Task: estimate the DFT (r2SCAN) result for Sb at the Σ11 (332)[11̄0] symmetric tilt grain boundary in bcc Mo (substituting for Mo 0.7 Å from the boundary plane, one solute atom per 0.93 nm²) (remark: this method missed its lab check).
Answer: segregation energy from a substitutional site in bulk Mo (negative if bound) -0.54 eV